At the r²SCAN + T-matrix and Boltzmann transport level, substitutional F on the C site (F_{C}) in 4H-SiC (4H phase, 1×10²⁰ cm⁻³ defects on C h sites, charge state +3, without free-carrier scattering) (remark: this method missed its lab check on dopants that give free carriers; the defect's scattering is probably a little low; rough, as a distortion around the defect is nearly unstable) shows a mean phonon-defect scattering rate (2 THz) of 0.83 ns⁻¹, a mean phonon-defect scattering rate (3 THz) of 16 ns⁻¹, a mean phonon-defect scattering rate (4 THz) of 210 ns⁻¹, a mean phonon-defect scattering rate (6 THz) of 56 ns⁻¹, a mean phonon-defect scattering rate (8 THz) of 110 ns⁻¹ and a mean phonon-defect scattering rate (12 THz) of 79 ns⁻¹.